First-principles data

| crystal | system | functional | remark | result |
|---|---|---|---|---|
| pre-reaction complex of the gas-phase reaction MoOF4 + Si(OSiH3)3 → MoF4 + Si(O)(OSiH3)3 | doublet; second reactant: a molecular model of an E′ centre, which is a threefold Si with an unpaired electron; surface modeled: silica | ωB97M-V//ωB97X-D3(BJ) | not checked against measurements | enthalpy at 298 K relative to the separated reactants -17.2 kJ/mol |
| cleavage of SiH2Cl2* into SiHCl2* + H* on a Mo3Si(110) slab terminated by Si and pre-covered by 3.7 N(CH3)2 per nm² | 1.35 nm² surface supercell | rev-vdW-DF2 | not checked against measurements; the layer rearranges into a higher form than its reference, and a lower one may exist; the search may have missed a lower arrangement of the layer | reaction energy (each species adsorbed separately) 0.14 eV |